Computed values

Task: estimate the RPBE//r2SCAN+rVV10 result for the reaction Zr* + 4 F* + 3 HI(g) → Zr vacancy + ZrFI3(g) + 3 HF(g) at a top Zr atom (originally bonded to 6 F) on β-ZrF4(-111) (1.80 nm² cell) (remark: r2SCAN+rVV10 missed its lab check on which materials etch).
Answer: overall reaction energy, normalised to the number of atoms removed 1.59 eV

Task: estimate the ωB97M-V//r2SCAN+rVV10 result for the reaction Al* + 3 F* + Sn(acac)2(g) → Al vacancy + AlF2(acac)(g) + SnF(acac)(g) at a top Al atom (originally bonded to 6 F) on α-AlF₃(01-12) at the hexacoordinated surface site (1.92 nm² cell) (remark: r2SCAN+rVV10 missed its lab check on which materials etch).
Answer: overall reaction energy, normalised to the number of atoms removed 4.16 eV

Task: estimate the r2SCAN+rVV10 result for the reaction Ga* + 3 F* + HCOOH(g) → Ga vacancy + GaF2(HCOO)(g) + HF(g) at a top Ga atom (originally bonded to 5 F) on glassy GaF₃ (1.39 nm² cell) (remark: this method missed its lab check on which materials etch; one site of one small amorphous model).
Answer: overall reaction energy, normalised to the number of atoms removed 2.63 eV

Q: What does HSE06-D3(BJ)//r2SCAN+rVV10 give for the reaction Al* + 3 F* + 3 H2O(g) → Al vacancy + Al(OH)3(g) + 3 HF(g) at a top Al atom (originally bonded to 3 F and 3 O) on fluorine-passivated α-Al₂O₃(0001) with 10.2 fluorine atoms per nm² (in a rebuilt form of the surface, 1.37 nm² cell) (remark: r2SCAN+rVV10 missed its lab check on which materials etch; the surface has many rebuilt forms, and lower ones may exist)?
A: The overall reaction energy, normalised to the number of atoms removed is 5.94 eV.

Task: estimate the RPBE//r2SCAN+rVV10 result for the reaction Hf* + 4 F* + 4 SiI4(g) → HfI4(g) + 4 SiFI3(g) at the added Hf atom (originally bonded to 6 F) on (100) HfF₄ with one additional HfF₄ unit (1.52 nm² cell) (remark: r2SCAN+rVV10 missed its lab check on which materials etch).
Answer: overall reaction energy, normalised to the number of atoms removed -0.57 eV

Q: What does HSE06-D3(BJ)//r2SCAN+rVV10 give for the reaction Y* + 3 F* + 3 Hacac(g) → Y(acac)3(g) + 3 HF(g) at the added Y atom (originally bonded to 6 F) on YF3(010) with one added YF3 unit (1.66 nm² cell) (remark: r2SCAN+rVV10 missed its lab check on which materials etch)?
A: The overall reaction energy, normalised to the number of atoms removed is 1.88 eV.

Task: estimate the ωB97M-V//r2SCAN+rVV10 result for the reaction Cu* + Cl* + Hdmae(g) → Cu vacancy + Cu(dmae)(g) + HCl(g) (dmae = 2-dimethylaminoethoxide) at a top Cu atom (originally bonded to 3 Cl) on CuCl(110) (1.60 nm² cell) (remark: r2SCAN+rVV10 missed its lab check on which materials etch; the whole slab distorted, so it may not be the real surface).
Answer: overall reaction energy, normalised to the number of atoms removed 3.68 eV

Task: estimate the RPBE//r2SCAN+rVV10 result for the reaction Sc* + 3 F* + 3 Hdmae(g) → Sc vacancy + Sc(dmae)3(g) + 3 HF(g) (dmae = 2-dimethylaminoethoxide) at a top Sc atom (originally bonded to 5 F) on fivefold-coordinated site on ScF₃(100) (1.62 nm² cell) (remark: r2SCAN+rVV10 missed its lab check on which materials etch; includes a rearrangement of the surface; the vacancy's form may be peculiar to r2SCAN+rVV10).
Answer: overall reaction energy, normalised to the number of atoms removed 5.95 eV